DFT (PBEsol) gives tetragonal AlB₄P₄Sb [I4̄] a transverse speed of sound in a polycrystal of 5.290 km/s and an elastic Debye temperature of 716.9 K.
r2SCAN meta-GGA gives scheelite-type yttrium orthovanadate [I4₁/a] a transverse speed of sound in a polycrystal of 3.665 km/s and an elastic Debye temperature of 536.2 K.
MACE-MPA-0 (machine-learned potential) gives monoclinic Zn₄HgCdSe₂Te₄ [C2] a transverse speed of sound in a polycrystal of 1.768 km/s and an elastic Debye temperature of 189.7 K.
r2SCAN meta-GGA predicts that orthorhombic hafnium germanate [Cmmm] has a transverse speed of sound in a polycrystal of 3.964 km/s and an elastic Debye temperature of 593.0 K.
HSEsol predicts that monoclinic ordered PbSe₀.₂₅S₀.₅Te₀.₂₅ [C2/m] has a transverse speed of sound in a polycrystal of 1.964 km/s and an elastic Debye temperature of 213.9 K.
DFT (PBEsol) predicts that CuIr3 [Cmmm] has a transverse speed of sound in a polycrystal of 2.702 km/s and an elastic Debye temperature of 377.0 K.
DFT (PBEsol) gives MgBe3Se3Te [Pmm2] a transverse speed of sound in a polycrystal of 2.813 km/s and an elastic Debye temperature of 342.2 K.
DFT (PBEsol) gives orthorhombic Si₂CGe [Fmm2] a transverse speed of sound in a polycrystal of 4.246 km/s and an elastic Debye temperature of 554.3 K.
DFT (PBEsol) predicts that orthorhombic CaBa₃SbTe₂Cl [Immm] has a transverse speed of sound in a polycrystal of 1.917 km/s and an elastic Debye temperature of 188.9 K.
DFT (PBEsol) predicts that Hf2TiN [Immm] has a transverse speed of sound in a polycrystal of 2.788 km/s and an elastic Debye temperature of 367.9 K.
DFT (PBEsol) predicts that orthorhombic Cs₂P₂S₅O [Imm2] has a transverse speed of sound in a polycrystal of 1.333 km/s and an elastic Debye temperature of 142.9 K.
HSE06 hybrid DFT gives orthorhombic NiReB₂ [Amm2] a transverse speed of sound in a polycrystal of 3.403 km/s and an elastic Debye temperature of 545.8 K.
DFT (PBEsol) gives triclinic SnCdCuAgSe₃S [P1] a transverse speed of sound in a polycrystal of 1.781 km/s and an elastic Debye temperature of 205.3 K.
PET-MAD-S 1.6 (machine-learned potential) predicts that orthorhombic SiTeS [I2₁2₁2₁] has a transverse speed of sound in a polycrystal of 2.112 km/s and an elastic Debye temperature of 228.4 K.
DFT (PBEsol) predicts that tetragonal Mg₄GeSe₅ [I4/m] has a transverse speed of sound in a polycrystal of 3.036 km/s and an elastic Debye temperature of 365.5 K.
DFT (PBEsol) gives tetragonal AgCo₃Ru₂ [P4/mmm] (remark: doubtful) a transverse speed of sound in a polycrystal of 3.344 km/s and an elastic Debye temperature of 479.7 K.
r2SCAN meta-GGA gives monoclinic Ga₃Ag₂LiO₆ [C2/m] a transverse speed of sound in a polycrystal of 2.614 km/s and an elastic Debye temperature of 387.0 K.
HSE06 hybrid DFT gives orthorhombic Nb₂VTiO₈ [Immm] a transverse speed of sound in a polycrystal of 4.593 km/s and an elastic Debye temperature of 687.2 K.
PET-OMAD-S (machine-learned potential) predicts that SrAgI5Br [P1] has a transverse speed of sound in a polycrystal of 0.949 km/s and an elastic Debye temperature of 92.11 K.
DFT (PBEsol) predicts that monoclinic InAlB₂PAs₃ [Cm] has a transverse speed of sound in a polycrystal of 3.279 km/s and an elastic Debye temperature of 412.1 K.
PET-OMAD-S (machine-learned potential) gives triclinic ordered Pt₅Si₀.₅Ge₀.₅ [P1̄] (remark: doubtful: it relaxed to a cell whose proportions differ from the given one's by over 8%) a transverse speed of sound in a polycrystal of 1.704 km/s and an elastic Debye temperature of 233.2 K.
DFT (PBEsol) gives triclinic In₃LuO₄F₄ [P1] a transverse speed of sound in a polycrystal of 2.342 km/s and an elastic Debye temperature of 335.0 K.
DFT (PBEsol) gives triclinic GaSbSSe₃ [P1] a transverse speed of sound in a polycrystal of 1.379 km/s and an elastic Debye temperature of 151.8 K.
PET-OMat-S (machine-learned potential) predicts that cubic ordered Mg₀.₂₅Zn₁.₇₅Si [P4̄3m] has a transverse speed of sound in a polycrystal of 2.083 km/s and an elastic Debye temperature of 267.6 K.
BEEF-vdW gives cubic Sc₄NiMg₃ [Im3̄m] a transverse speed of sound in a polycrystal of 3.238 km/s and an elastic Debye temperature of 388.1 K.
PET-OMat-S (machine-learned potential) gives monoclinic Au₂NiFeLa₃ [Cm] (remark: not the ground state) a transverse speed of sound in a polycrystal of 1.411 km/s and an elastic Debye temperature of 163.1 K.
DFT (PBEsol) gives monoclinic Nb₂Ba₂O₇ [C2/m] a transverse speed of sound in a polycrystal of 1.891 km/s and an elastic Debye temperature of 233.8 K.
DFT (PBEsol) gives RhPt2Cu [Pmmm] a transverse speed of sound in a polycrystal of 2.332 km/s and an elastic Debye temperature of 325.0 K.
Hartree-Fock+SOC gives orthorhombic Cd₃BeTe₂Se₂ [Cmm2] a transverse speed of sound in a polycrystal of 2.071 km/s and an elastic Debye temperature of 219.4 K.
HSE03 predicts that RhCd2 [P4/mmm] has a transverse speed of sound in a polycrystal of 2.247 km/s and an elastic Debye temperature of 271.0 K.
DFT-LDA predicts that orthorhombic Sn₂CaSe₃ [Immm] has a transverse speed of sound in a polycrystal of 2.440 km/s and an elastic Debye temperature of 273.9 K.
B3LYP gives MgZnSn2O6 [Imm2] a transverse speed of sound in a polycrystal of 2.629 km/s and an elastic Debye temperature of 341.2 K.